r²SCAN on r²SCAN+rVV10 geometries run on fluorinated (001) surface of monoclinic HfO2 with a bridging F coverage of 7.6 nm⁻², surface Hf atom (bonded to 4 O and 2 F, and to O of the adsorbate; 1.1 Å below the adsorbate-free surface's top heavy atom) beside intact adsorbed O3, at a coverage of 0.95/nm² (remark: one of several forms of this termination; the surface is metastable, as it has a lower form) finished: Bader charge on Hf in the ground state = 2.66 e, Bader charge on Hf in the core-hole state, including the charge of the hole = 2.83 e
RPBE//r²SCAN+rVV10 run on 2×1-reconstructed clean Si(001) surface at +3.0% biaxial in-plane strain, reaction Pb (adatom) + Si (top layer) → Pb (top layer) + Si (adatom) (incorporation of an adatom), A = 2.51 nm² per surface cell (remark: not checked against measurements) finished: ΔE_inc (negative if favourable) = 0.41 eV
rev-vdW-DF2//r²SCAN+rVV10 run on clean (10-10) facet of wurtzite-phase ZnO, reaction TiCl3* → TiCl2* + Cl* (further dissociation; following TiCl4 → TiCl3* + Cl*; the grafted Ti is bonded to two O of the surface), A = 1.34 nm² per surface cell (remark: not checked against measurements) finished: reaction energy (negative = exothermic) = -0.51 eV, E_rxn to the product, at the best site located = -0.97 eV
r²SCAN+rVV10 on rev-vdW-DF2 geometries run on clean titanium (0001) surface, ordered monolayer of the carboxylic acid C13H26O2 (R-COOH → RCOO* + ½ H2, R = dodecyl), 2-molecule cell, 3.85 molecules/nm² (remark: not checked against measurements; r2SCAN+rVV10's magnetism here may be an artefact; a carboxylate has bent over, and binds through its carbon too; without spin, though the layer may be magnetic) finished: energy of reaction per attached molecule starting from the unfunctionalised substrate and the gas (negative if downhill) = -6.32 eV
r²SCAN+rVV10 run on polar orthorhombic (Pca21) HfO2 with Sc on 3.12% of the cation sites and H on 1.56% of the anion sites, zero stress, single Hf31ScO63H SQS cell, homogeneous polarization switching with polar and spacer layers interchanged (remark: this method missed its lab check; another path to the same state is lower; real films switch at far lower fields) finished: forward-switching intrinsic Ec, from the steepest gradient of the energy–polarization path = 18.2 MV/cm, homogeneous-switching coercive field from the path's steepest slope, backward = 16.8 MV/cm
r²SCAN run on amorphous In-Ga-Zn-O (In:Ga:Zn = 4:1:1), O atom (bonded to 2 In, 1 Ga and 1 Zn at 1.87 to 2.15 Å), defect-free, melt-quenched sample 5 (remark: such values missed their lab check; a learned potential made the glass) finished: ¹⁷O quadrupole coupling C_Q (eQV_zz/h) = 3.25 MHz, electric field gradient asymmetry parameter = 0.41
r²SCAN+rVV10 run on amorphous Nb2O5, reaction Nb-O + CH3OH → Nb-OCH3 + H-O of one molecule with one Nb-O bond, at one 3.39 Å bond picked for a low transition state, with the attacked Nb bonded to 5 O, and the leaving O to 2 Nb at angles of 113° and 134° to the bond, before the molecule comes (remark: a learned potential made the glass) finished: net Bader charge of the niobium atom under attack = 2.77 e, AIM charge on the departing oxygen atom = -1.09 e
harmonic transition-state theory on r²SCAN+rVV10//rev-vdW-DF2 run on reaction Ru(C6H6)(chd)* → Ru(cyclo[CCHCHCHCHCH])(chd)* + H* on Al-terminated RuAl(100) precovered with 22.3 Ru per nm², 1.61 nm² cell, chd: 1,3-cyclohexadiene (remark: the same calculation in rev-vdW-DF2 missed its lab check on clean surfaces' barriers; the surface itself rearranges; may include the slab's own magnetism; an adsorbate's ring lies on the surface, and has nearly left its metal; it may split as it lands; the barrier may be far too high, as the path may not begin at the reactant's lowest pose; the program warned about an electronic state; the search may have missed a lower arrangement of the layer; a lower path, on which other bonds change too, may exist; the barrier may be too low, as DFT didn't follow the whole path; may be too fast, as any rise to the separated fragments isn't counted) finished: log10 k_fwd (s⁻¹) at 200 °C = -2.1, log10 k_fwd (s⁻¹) at 300 °C = 0.5, log10 k_fwd (s⁻¹) at 400 °C = 2.4
r²SCAN+rVV10 run on isolated Mo atom on defective free-standing ML 1H-MoTe2 (one V_Te, upper Te sublayer), adatom binding site reached from the lower side (remark: this method missed its lab check) finished: z (mid-plane of the sheet = 0) = -1.04 angstrom
LAK with a full core hole on r²SCAN geometries run on Ga-Zn-O in the amorphous phase (Ga:Zn at. ratio 2:1), O atom (neighbours Ga at 1.83 Å (which has 4 O), Ga at 1.84 Å (4 O), Zn at 2.02 Å (4 O)), melt-quench model no. 7, without defects, 1 eV smearing, energy calibration from the experimental ZnO peak position (remark: such values missed their lab check; a learned potential made the glass) finished: X-ray absorption onset E_onset at the O K edge (0.25 Mb criterion) = 532.69 eV, O K-edge XAS centroid (528–548 eV) = 538.56 eV, position of the only O K-edge absorption peak = 535.6 eV
PBEsol on HSE06 geometries run on bixbyite indium oxide, Bi_In, charge +1, spin 1/2, on the In site with 6 O at a mean 2.19 Å, about C2 symmetry, nucleus: In with 6 O at 2.15 to 2.20 Å, 3.89 Å from the atom with the most spin, mean of 2 alike (remark: the isotropic part lacks core polarization) finished: ¹¹⁵In isotropic hyperfine constant = 42.0 MHz, ¹¹⁵In anisotropic HF coupling A_aniso (A∥ = A_iso + 2A_aniso) = 1.20 MHz
r²SCAN on HSE06 geometries run on magnesium oxide, Tc_Mg, charge state +3, S = 1, approximate D4h symmetry finished: net spin magnetization summed over all Mg sites = 0.03 electrons, net spin magnetization summed over all O sites = 0.45 electrons, net spin magnetization summed over all Tc sites = 1.52 electrons